| crystal | space group | functional | result |
|---|---|---|---|
| chalcopyrite BeSiN₂ | - | HSE06+BSE | index of refraction n at a wavelength of 589 nm accounting for electron-hole attraction 2.176 |
| BiCa₂Ba₂Te₂Br | I4/mmm | SCAN+rVV10 | E_f -1.72 eV per atom |
| Sc4In2CN | P-3m1 | DFT (r2SCAN) | E_f -1.04 eV per atom |
| Au₂Hf | I4/mmm | rev-vdW-DF2 | mean atomic volume 18.3 Å3/atom |